r2SCAN meta-GGA predicts that Ta at the W position in ordered W₀.₅Mo₀.₅Se₂ in P6̄m2, #187 (site fraction 1/4) (remark: doubtful: it includes the strain energy of another functional's geometry) has a substitution energy E_sub of -0.82 eV. DFT (PBE) gives a (100) slab of CuLiBr₂ in Pmn2₁, #31 (film 4.0 angstroms in thickness) an E_vac − E_VBM of 5.29 eV. optB88-vdW gives neutral antisite Ni on the Al sublattice in AlCuNi in P3m1, #156 (27-atom supercell, referenced to the pure elements) (remark: doubtful: it includes the strain energy of another functional's geometry) an E_form of -0.61 eV. SevenNet-l3i5 (machine-learned potential) predicts that a (112̄0) slab of Al₃CuNi in P3m1, #156 (film 6.2 angstroms in thickness) has an E_surf of 1.34 J m⁻². DFT (PBEsol) predicts that Mo at the vanadium position in rocksalt vanadium monoxide in Fm3̄m, #225 (site fraction 1/16) has a cell length a of 4.205 Å, an average nearest-neighbor distance at the 6-coordinate dopant site of 2.168 Å and a change in average atomic volume of 0.989 %. DFT (PBE) gives a (100) thin film of WTaGe₂Si₂ (slab thickness of about 8 Å, indexed in the ordered cell, Ge atoms nearest the surface replaced with C) a D(E) averaged from about 0.2 eV below to about 0.2 eV above EF of 0.525 states/eV per atom. DFT (PBE) predicts that MoN (molybdenum mononitride) in P6₃/mmc, #194 has a D(E) averaged from about 0.2 eV below to about 0.2 eV above EF of 0.381 states/eV per atom. MACE-MPA-0 (machine-learned potential) gives Bi₃Ga₂In in P3m1, #156 a GH of 13.10 GPa, a Hill Young's modulus EH of 35.11 GPa, an elastic tensor component C11 of 56.78 GPa, an elastic tensor component C12 of 26.94 GPa, an elastic tensor component C13 of 24.17 GPa and an elastic tensor component C33 of 65.02 GPa. CHGNet 0.3.0 (machine-learned potential) gives Y2TaNbO7N in P1 (far pair) a defect–defect interaction energy (negative if attractive) of 0.200 eV. DFT (PBE) predicts that a (112̄0) slab of NbHfN₂ in P6̄m2, #187 (film 9.1 angstroms in thickness) has a nearest-neighbor distance averaged over all atoms of 2.145 Å, a slab thickness between the outermost nuclei of 7.623 Å and a shortest interatomic distance of 2.029 Å. DFT (PBE) predicts that a (100) slab of NbTaO₅ in Pmn2₁, #31 (film 7.7 angstroms in thickness) has an E_vac − E_VBM of 6.52 eV. DFT (PBEsol) predicts that Mo at the Ti position in TiZr₂N₃ in P3̄m1, #164 (site fraction 1/4) has a D(E) averaged from about 0.4 eV below to about 0.4 eV above EF of 0.347 states/eV per atom.